According to r2SCAN+rVV10, a free-standing (-101) film of 8 cation layers cut from monoclinic (P21/c) HfO2 (with 3 NH3 taken up on each face per 35 Å² cell) (remark: not checked against measurements; the lowest empty level may be a vacuum state; some molecules are loosely bound and turn easily; sensitive to the arrangement of H; the k-mesh can miss a band edge) has an EEA on the high-vacuum-level side of the film of 1.07 eV, an electron affinity (EA) on the lower-vacuum-level side of 0.55 eV and a theoretical E_gap (counting any surface states) of 3.63 eV.

At the HSE06 on r2SCAN+rVV10 geometries level, a free-standing (111) film of 2 cation layers cut from monoclinic (P21/c) ZrO2 (with 4 H2O taken up on each face per 49 Å² cell) (remark: not checked against measurements; sensitive to the arrangement of H; the k-mesh can miss a band edge) shows an electron affinity measured from the bulk EC to the mean of the two surface vacuum levels of 1.95 eV.

At the r2SCAN+rVV10 level, a free-standing (110) film of 8 cation layers cut from monoclinic (P21/c) Hf0.5Zr0.5O2 (Hf and Zr in alternate planes, with 1 × (O replaced by 2 F) on each face per 38 Å² cell) (remark: not checked against measurements; the k-mesh can miss a band edge) shows an electron affinity from the bulk band edge for the surface with the higher vacuum level of 4.09 eV and an electron affinity (EA) based on the bulk conduction band edge, on the side where the vacuum level is lower of 4.04 eV.